First-principles data

When a freestanding sheet of CuC2N2S2 [P-1, #2] (2 layers thick) is calculated with PBE+D3(BJ) (remark: not the ground state; doubtful), the total magnetic moment per atom is 0.14 Bohr magnetons per atom.

When EuO [Fm-3m] is calculated with DFT-PBEsol, the total magnetic moment per atom is 3.45 Bohr magnetons per atom. In the lab, it shows a saturation moment per atom of 3.35 μB (NaCl type, 0 K).

We ran DFT-PBE on the (1 0 0) surface plane of Mn2Al5 [P4/mbm, #127] (t_film = 4.4 Å) and found that its total magnetic moment per atom is 0.75 Bohr magnetons per atom.

When MoFe2B4 [Immm] is calculated with DFT (r2SCAN), the total magnetic moment per atom is 0.29 Bohr magnetons per atom.